Crystal	Case	Theory	Remark	Isotropic ⁷⁵As hyperfine coupling a [MHz]	Axial ⁷⁵As hyperfine coupling b (A∥ = a + 2b) [MHz]
zinc-blende gallium(III) arsenide	Os_{Ga} center, charge 0, spin 1/2, about C3v symmetry, nucleus: As with 4 Ga at 2.45 to 2.46 Å, 6.24 Å from the atom with the most spin, mean of 3 alike	HSE06	sensitive to the k-mesh; the isotropic part lacks core polarization; in a test radical the isotropic part was over 25% off the all-electron value	62.0	5.66